First-principles data

Within GGA-PBEsol, a (100)-oriented Pd4CuIn surface [C2/m] (12.5 Å thick layer) is found to have a N(E) within ~0.2 eV of E_F of 0.577 states/eV per atom. Sn substituting for Sb in NiAs-type CoSb [P63/mmc] (1 in 16) was studied in r²SCAN+SOC, where its N(E) within ~0.4 eV of E_F equals 0.675 states/eV per atom.